First-principles data

[r²SCAN+rVV10] (10-10) face of beta-Si3N4, initially unpassivated, after 3.0 N per square nanometer are each substituted with 3 Br, 1.32 nm^2 surface supercell (remark: a rebuilt layer, which a real surface needn't reach; from a provisional projection; this coverage is unstable against its neighbours, or a lower structure was missed): average Si-N back-bond ICOHP before surface modification (bonds that stay intact, surface Si that receives 1 added Br) = -9.72 eV, bond-averaged ICOHP for intact back bonds from surface Si with 1 added Br to neighboring N, after modification = -7.73 eV